Calculated properties

MoW3Se8, ultrathin sheet by GFN1-xTB (tight binding) → calculated energy band gap 1.83 eV